DFT results

When wurtzite GaP (-0.75% (11-20) biaxial strain) is calculated with PBEsol on HSE06 bands + SOC, the p-type carrier mobility at 300 K (orientational average) is 349.6 cm²/Vs, the mean in-plane hole mobility at 300 K (plane of strain) is 419.2 cm²/Vs and the μh (300 K, perpendicular to the strained plane) is 210.4 cm²/Vs. Experimentally, unstrained GaP (zincblende, F-43m) has a hole mobility of 150 cm²/(V s) (300 K). When tetragonal InAlSb2 (indium aluminum antimonide) in P-4m2, #115 is calculated with PBEsol on HSE06 bands + SOC, the p-type carrier mobility at 300 K (orientational average) is 606.7 cm²/Vs, the hole mobility perpendicular to the c axis at 300 K is 660.8 cm²/Vs and the c-axis μp at 300 K is 498.6 cm²/Vs. In the lab, In0.5Al0.5Sb (alloy, F-43m) shows a hole mobility of 80 cm²/(V s) (298 K, p-type).